Task: estimate the HSE06 on r2SCAN geometries result for an O atom (neighbours Zn at 1.96 Å (which has 4 O), In at 2.13 Å (5 O), Zn at 2.18 Å (5 O), In at 2.20 Å (5 O); 2.79 Å from the defect) at an O vacancy (charge +1; the missing O was bonded to 3 In and 2 Zn; nearest metals Zn at 1.8 Å, In at 2.2 Å, In at 2.4 Å, Zn at 2.5 Å and In at 2.7 Å) in amorphous In-Zn mixed oxide with a molar In-to-Zn ratio of 1:2 (remark: not checked against measurements; a learned potential made the glass; it may ionize in a larger cell; this form is never the stable one in HSE06).
Answer: oxygen-17 isotropic hyperfine coupling (HFC) -50.7 MHz, principal ¹⁷O hyperfine coupling constant of smallest magnitude -43.3 MHz, principal value of A(¹⁷O) with the second-largest magnitude -43.9 MHz and oxygen-17 principal hyperfine parameter A of largest magnitude -65.0 MHz

Q: What does DFT (r2SCAN) give for an O atom (neighbours Zn at 1.86 Å (which has 4 O), Zn at 1.95 Å (4 O), In at 2.05 Å (5 O); 2.39 Å from the defect) at interstitial H (charge 0; as H on metal; nearest metals Zn at 1.8 Å, Ga at 3.1 Å, Zn at 3.2 Å, In at 3.2 Å and In at 3.3 Å) in amorphous InGaZnO4 of low density (5.24 g/cm³) (remark: a learned potential made the glass; this form is never the stable one in HSE06)?
A: The oxygen-17 isotropic hyperfine coupling (HFC) is -55.0 MHz, the principal ¹⁷O hyperfine coupling constant of smallest magnitude is -29.0 MHz, the principal value of A(¹⁷O) with the second-largest magnitude is -29.0 MHz and the oxygen-17 principal hyperfine parameter A of largest magnitude is -107 MHz.

Task: estimate the DFT (r2SCAN) result for an O atom (neighbours Zn at 1.96 Å (which has 3 O), In at 2.16 Å (6 O), In at 2.16 Å (5 O), In at 2.31 Å (6 O); 3.15 Å from the defect) at an O vacancy (charge +1; the missing O was bonded to 1 In and 3 Zn; nearest metals Zn at 1.5 Å, Zn at 2.1 Å, In at 2.5 Å, Zn at 3.5 Å and Ga at 3.6 Å) in amorphous indium gallium zinc oxide with an atomic ratio of In:Ga:Zn = 2:1:2 (remark: not checked against measurements; a learned potential made the glass; it may ionize in a larger cell; this form is never the stable one in HSE06).
Answer: oxygen-17 isotropic hyperfine coupling (HFC) -29.4 MHz, principal ¹⁷O hyperfine coupling constant of smallest magnitude -23.8 MHz, principal value of A(¹⁷O) with the second-largest magnitude -24.0 MHz and oxygen-17 principal hyperfine parameter A of largest magnitude -40.5 MHz

Task: estimate the LAK on r2SCAN geometries result for an O atom (neighbours Ga at 1.85 Å (which has 4 O), Zn at 1.87 Å (4 O), Zn at 1.94 Å (4 O); 2.51 Å from the defect) at interstitial H (charge 0; as H on metal; nearest metals Zn at 1.8 Å, Zn at 1.9 Å, Zn at 3.0 Å, Ga at 3.2 Å and Zn at 3.3 Å) in amorphous Ga-Zn mixed oxide with a molar Ga-to-Zn ratio of 1:1 (remark: a learned potential made the glass; the structure isn't a minimum in HSE06; this form is never the stable one in HSE06).
Answer: oxygen-17 isotropic hyperfine coupling (HFC) -32.8 MHz, principal ¹⁷O hyperfine coupling constant of smallest magnitude -13.4 MHz, principal value of A(¹⁷O) with the second-largest magnitude -13.7 MHz and oxygen-17 principal hyperfine parameter A of largest magnitude -71.3 MHz

Task: estimate the DFT (r2SCAN) result for an O atom (neighbours Ga at 1.91 Å (which has 5 O), Zn at 1.97 Å (4 O), In at 2.17 Å (6 O), Zn at 2.34 Å (5 O); 2.36 Å from the defect) at interstitial H (charge 0; as H on metal; nearest metals Ga at 1.9 Å, Zn at 2.6 Å, Ga at 2.7 Å, Ga at 2.8 Å and In at 2.9 Å) in amorphous indium gallium zinc oxide with an atomic ratio of In:Ga:Zn = 2:1:1 (remark: a learned potential made the glass; this form is never the stable one in HSE06).
Answer: oxygen-17 isotropic hyperfine coupling (HFC) -20.9 MHz, principal ¹⁷O hyperfine coupling constant of smallest magnitude 6.2 MHz, principal value of A(¹⁷O) with the second-largest magnitude 6.5 MHz and oxygen-17 principal hyperfine parameter A of largest magnitude -75.3 MHz

Q: What does DFT (r2SCAN) give for an O atom (neighbours Ga at 1.80 Å (which has 3 O), Ga at 1.86 Å (4 O), In at 2.60 Å (6 O); 2.96 Å from the defect) at an O vacancy (charge +1; the missing O was bonded to 1 In and 2 Ga; nearest metals Ga at 1.8 Å, Ga at 1.9 Å, In at 2.2 Å, Ga at 3.0 Å and Ga at 3.2 Å) in amorphous indium gallium zinc oxide with an atomic ratio of In:Ga:Zn = 1:4:1 (remark: not checked against measurements; a learned potential made the glass; this form is never the stable one in HSE06)?
A: The oxygen-17 isotropic hyperfine coupling (HFC) is -29.4 MHz, the principal ¹⁷O hyperfine coupling constant of smallest magnitude is -15.4 MHz, the principal value of A(¹⁷O) with the second-largest magnitude is -15.9 MHz and the oxygen-17 principal hyperfine parameter A of largest magnitude is -56.9 MHz.

Task: estimate the LAK on r2SCAN geometries result for an O atom (neighbours Ga at 1.87 Å (which has 3 O), Zn at 1.92 Å (4 O), Zn at 2.06 Å (4 O), Zn at 2.19 Å (4 O); 2.81 Å from the defect) at an O vacancy (charge +1; the missing O was bonded to 2 Ga and 1 Zn; nearest metals Ga at 1.6 Å, Zn at 2.0 Å, Ga at 2.9 Å, Zn at 3.0 Å and Ga at 3.4 Å) in amorphous Ga-Zn oxide (Ga:Zn = 1:5) (remark: not checked against measurements; a learned potential made the glass; this form is never the stable one in HSE06).
Answer: oxygen-17 isotropic hyperfine coupling (HFC) -60.5 MHz, principal ¹⁷O hyperfine coupling constant of smallest magnitude -48.0 MHz, principal value of A(¹⁷O) with the second-largest magnitude -48.2 MHz and oxygen-17 principal hyperfine parameter A of largest magnitude -85.2 MHz

Task: estimate the LAK on r2SCAN geometries result for an O atom (neighbours Zn at 1.96 Å (which has 4 O), Zn at 2.10 Å (5 O), In at 2.12 Å (4 O), In at 2.22 Å (6 O); 3.19 Å from the defect) at an O vacancy (charge +1; the missing O was bonded to 3 In and 1 Zn; nearest metals In at 2.0 Å, In at 2.3 Å, Zn at 2.4 Å, In at 2.4 Å and Zn at 3.2 Å) in amorphous In-Ga-Zn oxide (In:Ga:Zn = 4:1:1) (remark: not checked against measurements; a learned potential made the glass; it may ionize in a larger cell; this form is never the stable one in HSE06).
Answer: oxygen-17 isotropic hyperfine coupling (HFC) -41.4 MHz, principal ¹⁷O hyperfine coupling constant of smallest magnitude -33.4 MHz, principal value of A(¹⁷O) with the second-largest magnitude -33.7 MHz and oxygen-17 principal hyperfine parameter A of largest magnitude -57.0 MHz

Task: estimate the HSE06 on r2SCAN geometries result for an O atom (neighbours Ga at 1.86 Å (which has 4 O), Ga at 1.87 Å (3 O), Ga at 1.99 Å (4 O); 3.68 Å from the defect) at an O vacancy holding one H (charge 0; as H on metal; the missing O was bonded to 1 In and 2 Ga; nearest metals In at 1.9 Å, Ga at 2.0 Å, Ga at 2.3 Å, Ga at 3.2 Å and Ga at 3.6 Å) in amorphous In-Ga mixed oxide with a molar In-to-Ga ratio of 1:5 (remark: not checked against measurements; a learned potential made the glass; this form is never the stable one in HSE06).
Answer: oxygen-17 isotropic hyperfine coupling (HFC) -77.0 MHz, principal ¹⁷O hyperfine coupling constant of smallest magnitude -60.0 MHz, principal value of A(¹⁷O) with the second-largest magnitude -61.0 MHz and oxygen-17 principal hyperfine parameter A of largest magnitude -109 MHz

Task: estimate the HSE06 on r2SCAN geometries result for an O atom (neighbours Ga at 1.84 Å (which has 3 O), Ga at 1.87 Å (5 O), In at 2.10 Å (6 O); 3.12 Å from the defect) at an O vacancy (charge +1; the missing O was bonded to 1 In and 2 Ga; nearest metals Ga at 1.8 Å, Ga at 2.0 Å, In at 2.3 Å, Ga at 3.4 Å and Zn at 3.6 Å) in amorphous indium gallium zinc oxide with an atomic ratio of In:Ga:Zn = 2:3:1 (remark: not checked against measurements; a learned potential made the glass; this form is never the stable one in HSE06).
Answer: oxygen-17 isotropic hyperfine coupling (HFC) -47.6 MHz, principal ¹⁷O hyperfine coupling constant of smallest magnitude -39.2 MHz, principal value of A(¹⁷O) with the second-largest magnitude -39.8 MHz and oxygen-17 principal hyperfine parameter A of largest magnitude -63.8 MHz

Q: What does DFT (r2SCAN) give for an O atom (neighbours Ga at 1.82 Å (which has 4 O), Zn at 1.99 Å (4 O), In at 2.16 Å (4 O); 3.06 Å from the defect) at an O vacancy (charge +1; the missing O was bonded to 1 In and 2 Ga; nearest metals Ga at 1.7 Å, In at 1.8 Å, Ga at 2.8 Å, Zn at 3.3 Å and Ga at 3.4 Å) in amorphous In-Ga-Zn oxide (In:Ga:Zn = 1:2:1) (remark: not checked against measurements; a learned potential made the glass; this form is never the stable one in HSE06)?
A: The oxygen-17 isotropic hyperfine coupling (HFC) is -44.7 MHz, the principal ¹⁷O hyperfine coupling constant of smallest magnitude is -29.8 MHz, the principal value of A(¹⁷O) with the second-largest magnitude is -30.2 MHz and the oxygen-17 principal hyperfine parameter A of largest magnitude is -74.2 MHz.

Task: estimate the DFT (r2SCAN) result for an O atom (neighbours In at 2.16 Å (which has 5 O), In at 2.17 Å (4 O), In at 2.31 Å (6 O), In at 2.48 Å (6 O); 2.54 Å from the defect) at an O vacancy (charge +1; the missing O was bonded to 3 In; nearest metals In at 2.0 Å, In at 2.0 Å, In at 2.4 Å, Ga at 3.2 Å and In at 3.5 Å) in amorphous In-Ga oxide (In:Ga = 1:1) (remark: not checked against measurements; a learned potential made the glass; this form is never the stable one in HSE06).
Answer: oxygen-17 isotropic hyperfine coupling (HFC) -72.3 MHz, principal ¹⁷O hyperfine coupling constant of smallest magnitude -62.4 MHz, principal value of A(¹⁷O) with the second-largest magnitude -63.3 MHz and oxygen-17 principal hyperfine parameter A of largest magnitude -91.3 MHz

Q: What does HSE06 on r2SCAN geometries give for an O atom (neighbours In at 2.13 Å (which has 4 O), In at 2.28 Å (6 O), In at 2.31 Å (6 O), In at 2.35 Å (5 O); 2.76 Å from the defect) at an O vacancy (charge +1; the missing O was bonded to 2 In and 2 Zn; nearest metals Zn at 2.0 Å, In at 2.1 Å, In at 2.3 Å, Zn at 2.4 Å and In at 3.2 Å) in amorphous indium gallium zinc oxide with an atomic ratio of In:Ga:Zn = 1:1:2 (remark: not checked against measurements; a learned potential made the glass; this form is never the stable one in HSE06)?
A: The oxygen-17 isotropic hyperfine coupling (HFC) is -64.1 MHz, the principal ¹⁷O hyperfine coupling constant of smallest magnitude is -53.4 MHz, the principal value of A(¹⁷O) with the second-largest magnitude is -54.4 MHz and the oxygen-17 principal hyperfine parameter A of largest magnitude is -84.5 MHz.

Task: estimate the HSE06 on r2SCAN geometries result for an O atom (neighbours Ga at 1.89 Å (which has 4 O), Ga at 2.01 Å (5 O), In at 2.16 Å (5 O), In at 2.37 Å (3 O); 4.93 Å from the defect) at an O vacancy holding one H (charge 0; as H on metal; the missing O was bonded to 2 In and 1 Ga; nearest metals Ga at 1.6 Å, In at 2.2 Å, In at 2.7 Å, Ga at 3.1 Å and Ga at 3.4 Å) in amorphous In-Ga mixed oxide with a molar In-to-Ga ratio of 1:2 (remark: not checked against measurements; a learned potential made the glass; this form is never the stable one in HSE06).
Answer: oxygen-17 isotropic hyperfine coupling (HFC) -83.0 MHz, principal ¹⁷O hyperfine coupling constant of smallest magnitude -71.0 MHz, principal value of A(¹⁷O) with the second-largest magnitude -72.0 MHz and oxygen-17 principal hyperfine parameter A of largest magnitude -105 MHz

Q: What does DFT (r2SCAN) give for an O atom (neighbours Zn at 1.96 Å (which has 3 O), Zn at 1.97 Å (4 O), In at 2.20 Å (4 O); 2.6 Å from the defect) at an O vacancy (charge +1; the missing O was bonded to 1 In and 2 Zn; nearest metals Zn at 1.6 Å, In at 2.0 Å, Zn at 2.5 Å, Zn at 3.3 Å and Zn at 3.4 Å) in amorphous indium gallium zinc oxide with an atomic ratio of In:Ga:Zn = 2:1:3 (remark: not checked against measurements; a learned potential made the glass; the structure isn't a minimum in HSE06; it may ionize in a larger cell; this form is never the stable one in HSE06)?
A: The oxygen-17 isotropic hyperfine coupling (HFC) is -116 MHz, the principal ¹⁷O hyperfine coupling constant of smallest magnitude is -94.0 MHz, the principal value of A(¹⁷O) with the second-largest magnitude is -94.0 MHz and the oxygen-17 principal hyperfine parameter A of largest magnitude is -158 MHz.

Q: What does DFT (r2SCAN) give for an O atom (neighbours Ga at 1.89 Å (which has 5 O), Ga at 1.93 Å (5 O), In at 2.33 Å (4 O), In at 2.35 Å (6 O); 3.44 Å from the defect) at an O vacancy (charge +1; the missing O was bonded to 4 In; nearest metals In at 2.2 Å, In at 2.2 Å, In at 2.3 Å, In at 2.3 Å and Ga at 3.8 Å) in amorphous indium gallium zinc oxide with an atomic ratio of In:Ga:Zn = 3:1:1 (remark: not checked against measurements; a learned potential made the glass; it may ionize in a larger cell; this form is never the stable one in HSE06)?
A: The oxygen-17 isotropic hyperfine coupling (HFC) is -37.1 MHz, the principal ¹⁷O hyperfine coupling constant of smallest magnitude is -30.4 MHz, the principal value of A(¹⁷O) with the second-largest magnitude is -30.5 MHz and the oxygen-17 principal hyperfine parameter A of largest magnitude is -50.4 MHz.

Q: What does DFT (r2SCAN) give for an O atom (neighbours Zn at 1.92 Å (which has 4 O), Zn at 1.96 Å (5 O), Zn at 1.97 Å (4 O), Ga at 2.21 Å (4 O); 2.95 Å from the defect) at an O vacancy (charge +1; the missing O was bonded to 1 Ga and 2 Zn; nearest metals Ga at 1.7 Å, Zn at 1.9 Å, Zn at 2.3 Å, Ga at 3.0 Å and Ga at 3.5 Å) in amorphous Ga-Zn mixed oxide with a molar Ga-to-Zn ratio of 1:2 (remark: not checked against measurements; a learned potential made the glass; this form is never the stable one in HSE06)?
A: The oxygen-17 isotropic hyperfine coupling (HFC) is -54.7 MHz, the principal ¹⁷O hyperfine coupling constant of smallest magnitude is -43.8 MHz, the principal value of A(¹⁷O) with the second-largest magnitude is -44.0 MHz and the oxygen-17 principal hyperfine parameter A of largest magnitude is -76.2 MHz.

Task: estimate the DFT (r2SCAN) result for an O atom (neighbours Ga at 1.80 Å (which has 3 O), Zn at 2.10 Å (4 O), In at 2.32 Å (6 O), In at 2.34 Å (6 O); 2.58 Å from the defect) at an O vacancy (charge +1; the missing O was bonded to 1 In, 1 Ga and 2 Zn; nearest metals Ga at 1.7 Å, Zn at 1.8 Å, Zn at 2.0 Å, In at 2.6 Å and Zn at 3.3 Å) in amorphous indium gallium zinc oxide with an atomic ratio of In:Ga:Zn = 5:1:6 (remark: not checked against measurements; a learned potential made the glass; this form is never the stable one in HSE06).
Answer: oxygen-17 isotropic hyperfine coupling (HFC) -26.4 MHz, principal ¹⁷O hyperfine coupling constant of smallest magnitude -16.1 MHz, principal value of A(¹⁷O) with the second-largest magnitude -16.3 MHz and oxygen-17 principal hyperfine parameter A of largest magnitude -46.9 MHz

Task: estimate the HSE06 on r2SCAN geometries result for an O atom (neighbours Zn at 1.86 Å (which has 4 O), Zn at 1.88 Å (3 O), Zn at 1.94 Å (4 O); 3.07 Å from the defect) at an O vacancy (charge +1; the missing O was bonded to 4 Zn; nearest metals Zn at 1.7 Å, Zn at 2.0 Å, Zn at 2.4 Å, Zn at 2.5 Å and Zn at 3.4 Å) in amorphous In-Zn mixed oxide with a molar In-to-Zn ratio of 1:3 (remark: not checked against measurements; a learned potential made the glass; this form is never the stable one in HSE06).
Answer: oxygen-17 isotropic hyperfine coupling (HFC) -45.2 MHz, principal ¹⁷O hyperfine coupling constant of smallest magnitude -33.8 MHz, principal value of A(¹⁷O) with the second-largest magnitude -34.4 MHz and oxygen-17 principal hyperfine parameter A of largest magnitude -67.3 MHz

Q: What does DFT (r2SCAN) give for an O atom (neighbours Zn at 1.94 Å (which has 4 O), Zn at 2.00 Å (4 O), Zn at 2.01 Å (4 O), Zn at 2.04 Å (4 O); 2.44 Å from the defect) at interstitial H (charge 0; as H on metal; nearest metals Zn at 1.7 Å, Zn at 1.8 Å, Zn at 2.9 Å, Zn at 3.2 Å and Zn at 3.2 Å) in amorphous In-Zn mixed oxide with a molar In-to-Zn ratio of 1:5 (remark: a learned potential made the glass; this form is never the stable one in HSE06)?
A: The oxygen-17 isotropic hyperfine coupling (HFC) is -51.0 MHz, the principal ¹⁷O hyperfine coupling constant of smallest magnitude is -25.0 MHz, the principal value of A(¹⁷O) with the second-largest magnitude is -25.0 MHz and the oxygen-17 principal hyperfine parameter A of largest magnitude is -104 MHz.

Q: What does DFT (r2SCAN) give for an O atom (neighbours Ga at 1.84 Å (which has 3 O), Ga at 1.85 Å (4 O), Zn at 2.05 Å (5 O); 3.24 Å from the defect) at an O vacancy (charge +1; the missing O was bonded to 2 Ga and 1 Zn; nearest metals Ga at 1.8 Å, Zn at 2.0 Å, Ga at 2.7 Å, Ga at 3.2 Å and Ga at 3.7 Å) in amorphous Ga-Zn mixed oxide with a molar Ga-to-Zn ratio of 5:1 (remark: not checked against measurements; a learned potential made the glass; this form is never the stable one in HSE06)?
A: The oxygen-17 isotropic hyperfine coupling (HFC) is -39.5 MHz, the principal ¹⁷O hyperfine coupling constant of smallest magnitude is -30.2 MHz, the principal value of A(¹⁷O) with the second-largest magnitude is -30.7 MHz and the oxygen-17 principal hyperfine parameter A of largest magnitude is -57.6 MHz.

Task: estimate the LAK on r2SCAN geometries result for an O atom (neighbours In at 2.11 Å (which has 6 O), In at 2.15 Å (5 O), In at 2.19 Å (6 O), Zn at 2.20 Å (5 O); 3.28 Å from the defect) at an O vacancy (charge +1; the missing O was bonded to 2 In and 2 Ga; nearest metals In at 2.1 Å, Ga at 2.3 Å, In at 2.3 Å, Ga at 2.4 Å and In at 3.0 Å) in amorphous indium gallium zinc oxide with an atomic ratio of In:Ga:Zn = 3:2:1 (remark: not checked against measurements; a learned potential made the glass; it may ionize in a larger cell; this form is never the stable one in HSE06).
Answer: oxygen-17 isotropic hyperfine coupling (HFC) -69.3 MHz, principal ¹⁷O hyperfine coupling constant of smallest magnitude -62.3 MHz, principal value of A(¹⁷O) with the second-largest magnitude -62.6 MHz and oxygen-17 principal hyperfine parameter A of largest magnitude -83.0 MHz

Task: estimate the HSE06 on r2SCAN geometries result for an O atom (neighbours Ga at 1.82 Å (which has 3 O), Ga at 1.86 Å (4 O), Zn at 1.90 Å (4 O); 3.04 Å from the defect) at an O vacancy (charge +1; the missing O was bonded to 2 Ga and 1 Zn; nearest metals Ga at 1.9 Å, Ga at 1.9 Å, Zn at 2.8 Å, Ga at 3.2 Å and Ga at 3.3 Å) in amorphous indium gallium zinc oxide with an atomic ratio of In:Ga:Zn = 1:3:2 (remark: not checked against measurements; a learned potential made the glass; this form is never the stable one in HSE06).
Answer: oxygen-17 isotropic hyperfine coupling (HFC) -27.2 MHz, principal ¹⁷O hyperfine coupling constant of smallest magnitude -15.4 MHz, principal value of A(¹⁷O) with the second-largest magnitude -15.7 MHz and oxygen-17 principal hyperfine parameter A of largest magnitude -50.5 MHz

Task: estimate the DFT (r2SCAN) result for an O atom (neighbours Ga at 1.86 Å (which has 5 O), Ga at 1.90 Å (4 O), Ga at 1.95 Å (4 O); 2.54 Å from the defect) at interstitial H (charge 0; as H on metal; nearest metals Ga at 1.8 Å, Ga at 2.3 Å, Ga at 2.7 Å, Ga at 3.0 Å and Ga at 3.0 Å) in Ga2O3 (amorphous) (remark: a learned potential made the glass; this form is never the stable one in HSE06).
Answer: oxygen-17 isotropic hyperfine coupling (HFC) -39.4 MHz, principal ¹⁷O hyperfine coupling constant of smallest magnitude -31.0 MHz, principal value of A(¹⁷O) with the second-largest magnitude -31.3 MHz and oxygen-17 principal hyperfine parameter A of largest magnitude -55.9 MHz

Q: What does LAK on r2SCAN geometries give for an O atom (neighbours Ga at 1.89 Å (which has 3 O), In at 2.22 Å (5 O), In at 2.27 Å (6 O), In at 2.36 Å (5 O); 2.65 Å from the defect) at an O vacancy (charge +1; the missing O was bonded to 3 In and 1 Ga; nearest metals Ga at 1.8 Å, In at 2.3 Å, In at 2.4 Å, In at 3.2 Å and In at 3.7 Å) in amorphous In-Ga mixed oxide with a molar In-to-Ga ratio of 3:1 (remark: not checked against measurements; a learned potential made the glass; it may ionize in a larger cell; this form is never the stable one in HSE06)?
A: The oxygen-17 isotropic hyperfine coupling (HFC) is -87.0 MHz, the principal ¹⁷O hyperfine coupling constant of smallest magnitude is -76.0 MHz, the principal value of A(¹⁷O) with the second-largest magnitude is -76.0 MHz and the oxygen-17 principal hyperfine parameter A of largest magnitude is -109 MHz.

Task: estimate the LAK on r2SCAN geometries result for an O atom (neighbours Ga at 1.87 Å (which has 4 O), Zn at 1.89 Å (4 O), Zn at 1.96 Å (3 O); 2.84 Å from the defect) at an O vacancy (charge +1; the missing O was bonded to 1 In and 2 Zn; nearest metals Zn at 1.8 Å, In at 1.9 Å, Zn at 1.9 Å, Zn at 2.9 Å and In at 3.0 Å) in amorphous indium gallium zinc oxide with an atomic ratio of In:Ga:Zn = 1:1:4 (remark: not checked against measurements; a learned potential made the glass; this form is never the stable one in HSE06).
Answer: oxygen-17 isotropic hyperfine coupling (HFC) -29.0 MHz, principal ¹⁷O hyperfine coupling constant of smallest magnitude -17.8 MHz, principal value of A(¹⁷O) with the second-largest magnitude -17.9 MHz and oxygen-17 principal hyperfine parameter A of largest magnitude -51.4 MHz